[DFT-r2SCAN] strontium metavanadate (SrV2O6) (Pbcn): compression modulus = 100 GPa
[DFT-r2SCAN] Ca2Cu12Zn5 (R-3m): width of the hyperbolic energy window = 0.00 eV, chroma √(a*² + b*²) = 8, L* = 89, red–green coordinate a* = 4, b* = 7, smallest eigenvalue of the plasma frequency tensor = 5.36 eV
[HSEsol] Li2GeTe3 (Cmc21): static k value = 8.4
[r²SCAN+rVV10] Cs4As3 (Cmcm): compression modulus = 16 GPa